Calculated properties

crystal & theory & remark & static dielectric constant ε$_{0}$ \\
\hline
amorphous Hf$_{0.53}$Si$_{0.47}$O$_{1.41}$N$_{0.4}$ & DFT-r2SCAN & a learned potential made the glass & 12.2 \\